## HfN (space group R-3m, no. 166), along: 0 0 1
DFT (PBEsol) results
ideal tensile strength: 74.0 GPa
tensile strain at maximum stress: 24 %